We ran WC on In2AlAs3(110) (C2221) (5.6 Å thick film) (remark: doubtful: the cells may differ in a second way, such as a distortion that only some of them made, so their differences needn't come from the stated change) and found that its theoretical electronic band gap is 0.59 eV.